Simulation summary

A surface Co atom (bonded to 9 Co, and to Cl of the adsorbate; 0.1 Å above the adsorbate-free surface's top heavy atom; one of 7 alike) beside reacted Si2Cl6 (split into Cl3Si2 (on Co) and 3 × Cl (on Co)) on bare Co(0001) surface (θ = 1.19 nm⁻²) was studied in PBEsol ΔSCF on r2SCAN+rVV10 geometries (remark: its lab check passed, but had no case like this; other products may be lower; about the mean of a spin-split line), where its Co 2p3/2 core-level shift with respect to the substrate line equals -0.28 eV. A surface Co atom (bonded to 7 Si, and to Mo of the adsorbate; 0.6 Å below the adsorbate-free surface's top heavy atom) beside reacted Mo(CO)6 (split into C5MoO5 (on Co and Si) and CO (on Co)) on bare CoSi2(111), ending in a Si-Co-Si trilayer (coverage 0.91 per nm²) was studied in RPBE ΔSCF on r2SCAN+rVV10 geometries (remark: its lab check passed, but had no case like this; other products may be lower), where its Co 2p3/2 core-level shift with respect to the substrate line equals -0.19 eV.